barium vanadium fluoride BaV2F6 (No. 162), (11-20) face, 5.5 Å film | DFT-PBEsol (remark: not the ground state) | surface energy per unit area 0.55 J m⁻²
intermetallic Y2AuAg3 (No. 99), (110) face, 5.2 Å film | DFT (r2SCAN) | surface energy per unit area 1.01 J m⁻²
intermetallic Mg2Pd3Zn4 (No. 12), (100) face, 8.3 Å film | MACE-MPA-0 (machine-learned potential) | surface energy per unit area 1.19 J m⁻²
RbHgF2Br (P21/m), (110) surface, 7.8 Å film | PET-MAD-S 1.6 (machine-learned potential) | surface energy per unit area 0.15 J m⁻²
intermetallic VRuCoGa (No. 99), (110) face, 8.4 Å film | rev-vdW-DF2 (remark: doubtful: it includes the strain energy of another functional's geometry) | surface energy per unit area 1.91 J m⁻²
Sr2Zn3 (Cmce), (110) surface, 9.9 Å film | DFT-PBEsol | surface energy per unit area 0.66 J m⁻²
niobium vanadium oxide NbVO5 (No. 129), (100) face, 16.9 Å film | PBEsol+U (remark: doubtful: it includes the strain energy of another functional's geometry) | surface energy per unit area 0.74 J m⁻²
iron tetraboride (FeB4) (No. 194), (10-10) face, 4.9 Å film | DFT-PBEsol | surface energy per unit area 2.30 J m⁻²
intermetallic YScGa (No. 62), (001) face, 8.2 Å film | PET-MAD-S 1.6 (machine-learned potential) | surface energy per unit area 1.30 J m⁻²
silver indium sulfide (AgInS2) (No. 31), (100) face, 4.1 Å film | PET-OMat-S (machine-learned potential) | surface energy per unit area 0.20 J m⁻²
Bi2SbTe (No. 166), (10-10) face, 8.0 Å film | MACE-MPA-0 (machine-learned potential) | surface energy per unit area 0.24 J m⁻²
WRh (Pmma), (100) surface, 11.0 Å film | DFT-PBEsol | surface energy per unit area 2.85 J m⁻²
iridium copper oxide Ir2CuO6 (No. 136), (100) face, 8.9 Å film | hybrid DFT (HSE06) (remark: doubtful: it includes the strain energy of another functional's geometry) | surface energy per unit area 1.46 J m⁻²
indium gallium aluminum arsenide In2Ga2AlAs5 (No. 119), (100) face, 8.2 Å film | vdW-DF3-opt1 (remark: doubtful: it includes the strain energy of another functional's geometry) | surface energy per unit area 0.70 J m⁻²
Zr2CoGe (P21/m), (001) surface, 13.7 Å film | vdW-DF-cx (remark: doubtful: it includes the strain energy of another functional's geometry) | surface energy per unit area 2.08 J m⁻²
tantalum tungsten oxide Ta2WO6 (No. 136), (001) face, 12.7 Å film | DFT (r2SCAN) | surface energy per unit area 2.08 J m⁻²
titanium arsenide Ti2As (No. 139), (001) face, 21.1 Å film | DFT (LDA) (remark: doubtful: it includes the strain energy of another functional's geometry) | surface energy per unit area 1.75 J m⁻²
intermetallic LuRhSn (No. 189), (10-10) face, 6.5 Å film | DFT-PBEsol | surface energy per unit area 1.58 J m⁻²
Eu2PI (No. 166), (11-20) face, 4.3 Å film | DFT (r2SCAN) | surface energy per unit area 0.65 J m⁻²
zirconium cobalt silicide ZrCoSi (No. 62), (100) face, 12.8 Å film | r²SCAN+rVV10 | surface energy per unit area 2.69 J m⁻²
intermetallic PdNiZnIn (No. 216), (110) face, 10.9 Å film | DFT-PBEsol | surface energy per unit area 1.21 J m⁻²
intermetallic SrPt4Ga2 (No. 136), (001) face, 10.0 Å film | DFT (r2SCAN) | surface energy per unit area 1.47 J m⁻²
intermetallic ScZr4Cu (No. 123), (101) face, 12.3 Å film | DFT-PBEsol | surface energy per unit area 1.84 J m⁻²
intermetallic Ti2TaMo6 (No. 12), (010) face, 13.2 Å film | DFT-PBEsol | surface energy per unit area 2.98 J m⁻²
Ti4CrPd3 (P4/mmm), (110) surface, 4.1 Å film | MACE-MPA-0 (machine-learned potential) | surface energy per unit area 1.71 J m⁻²
niobium palladium sulfide Nb3PdS6 (No. 148), (11-20) face, 8.7 Å film | r²SCAN+D3(BJ) | surface energy per unit area 0.66 J m⁻²
Sr2Ca2SbBiO (No. 107), (100) face, 11.9 Å film | DFT (LDA) (remark: doubtful: it includes the strain energy of another functional's geometry) | surface energy per unit area 1.00 J m⁻²
intermetallic Rh3Cu (No. 187), (11-20) face, 8.0 Å film | HSE12 (remark: doubtful: it includes the strain energy of another functional's geometry) | surface energy per unit area 2.09 J m⁻²
intermetallic ScIrCoIn (No. 216), (110) face, 8.9 Å film | DFT (LDA) (remark: doubtful: it includes the strain energy of another functional's geometry) | surface energy per unit area 1.84 J m⁻²
Mo2Si3C5 (No. 44), (010) face, 22.9 Å film | DFT (LDA) (remark: doubtful: it includes the strain energy of another functional's geometry) | surface energy per unit area 1.79 J m⁻²
intermetallic BaZn2Al5 (No. 71), (100) face, 10.6 Å film | r²SCAN+SOC | surface energy per unit area 0.69 J m⁻²
Ca3PdGa3Ge2 (P-62m), (10-10) surface, 17.9 Å film | DFT (r2SCAN) | surface energy per unit area 1.00 J m⁻²